We ran DFT-r2SCAN on a substitutionally disordered alloy of BN<sub>1−x</sub>P<sub>x</sub> (x = 0.077) (space group No. 216) and found that its average B–N nearest-neighbor distance is 1.58 Å and its average B–P nearest-neighbor distance is 1.80 Å.

We ran r2SCAN+U on a substitutionally disordered alloy of Ni<sub>x</sub>Zn<sub>1−x</sub>O (x = 0.938) (space group No. 225) and found that its average Ni–O nearest-neighbor distance is 2.09 Å and its average Zn–O nearest-neighbor distance is 2.11 Å.